Simulation summary

the second transition state in the aqueous cleavage of the Ti-N bond of Ti(OOH)(OH)2-NHTi(OH)3 (a cluster model of titanium nitride in peroxide) by H3PO4, 3 further explicit waters, etchant at 1 mol/L, a path on which the metal first binds the new group; at this point: Ti-N breaks and H transfer / ωB97M-V/SMD//B3LYP-D4 / Wiberg index of the scissile Ti–N bond to the leaving group 0.17 / central Ti atomic charge (IAO) 1.49 e / leaving-nitrogen IAO charge -0.90 e